- ordered Sr₀.₅Ca₀.₅CO₃ in Pmc2₁, no. 26: r2SCAN magnetic moment 0.00 μB/atom
- SrWN3 in P21/c: G0W0 with the Bethe-Salpeter equation (from r2SCAN) (remark: estimated for the indirect exciton, with the direct one at 2.23 eV) calculated optical energy gap from BSE on top of G0W0 2.08 eV